compound	case	theory	remark	result
surface-hydroxylated m-HfO₂(001) (7.6 OH_br/nm²)	N atom (in C11H24HfN3; bonded to H, 2 C and Hf; donating an H bond to O) of reacted HfCp(NMe2)3 (turned into C11H24HfN3 (with H from the slab, on Hf and O)), coverage 0.95 per nm²	PBEsol ΔSCF on r²SCAN+rVV10 geometries	its lab check passed, but had no case like this; other products may be lower	N 1s binding energy (referenced to the vacuum level of the adsorbate-free surface, calibrated to one measured line) 404.96 eV
(0001) face of beta-Si₃N₄ bearing 6.0 OH and 6.0 NH species per square nanometre	surface N atom (bonded to 2 H and 2 Si; donating 2 H bonds to O; 1.3 Å below the adsorbate-free surface's top heavy atom) beside intact adsorbed BF3, coverage 0.67 per nm²	PBEsol ΔSCF on r²SCAN+rVV10 geometries	its lab check passed, but had no case like this; the surface is metastable, as it has a lower form; a bond of the surface opens	N 1s binding energy (referenced to the vacuum level of the adsorbate-free surface, calibrated to one measured line) 405.32 eV; N 1s BE shift from the substrate signal 2.40 eV